Simulation summary

With r2SCAN, we obtain for a Zn atom (bonded to 4 O; 3.84 Å from the defect) at an O vacancy (charge 0; the missing O was bonded to 1 In and 2 Ga; nearest metals In at 1.6 Å, Ga at 1.6 Å, Ga at 2.5 Å, Ga at 3.3 Å and Ga at 3.6 Å) in reduced-density amorphous InGaZnO4 (ρ = 4.75 g cm⁻³) (remark: not checked against measurements; a learned potential made the glass; includes a lasting rearrangement of the glass; with the core hole its sign may differ) an initial-state Zn 1s binding-energy shift (relative to its element's mean in the defect-free film) of -0.99 eV and an initial-state Zn 1s binding-energy shift (relative to the same atom without the defect) of -0.36 eV.